Computed values

| Formula | Space group | Functional | Remark | Mixing energy relative to HfZrTiS6 and HfZrTiTe6 in the P312 structure [meV atom⁻¹] |
|---|---|---|---|---|
| triclinic HfZrTiTe3S3 | P1 | HSEsol+SOC | doubtful: it includes the strain energy of another functional's geometry | 12.30 |